First-principles data

a shorted capacitor of polar (Pca21) Hf0.5Zr0.5O2 (001) between Mo(110) electrodes (8 cation planes thick, ordered alloy, bcc Mo strained to fit the film, abrupt single-domain model, polarization counted from cubic fluorite, with 1/2 F added for each outermost cation at its top interface, polarized away from the top interface) was studied in TASK on r²SCAN+rVV10 geometries (remark: not checked against measurements), where its Ez in the film (+z along the out-of-plane polarization) equals 0.7 MV/cm.

Within RPBE on r²SCAN+rVV10 geometries, a shorted PbTiO3-based FeCAP (P4mm phase, (001) orientation) with Pt(001) electrodes (17 cation layers, PbO-terminated, -3% biaxial strain, fcc Pt strained to match the film, abrupt interfaces, single domain) (remark: not checked against measurements) is found to have an Ez in the film (+z along the out-of-plane polarization) of -2.1 MV/cm.

(0001)-oriented wurtzite Al0.67Sc0.33N between shorted (111)-oriented platinum electrodes (8 cation planes thick, ordered alloy with zigzag chains of the rarer cation, fcc Pt strained to fit the film, abrupt single-domain model, with 1/3 N added for each outermost cation at its top interface, polarized away from the top interface) was studied in LDA on r²SCAN+rVV10 geometries (remark: not checked against measurements), where its Ez in the film (+z along the out-of-plane polarization) equals -0.7 MV/cm.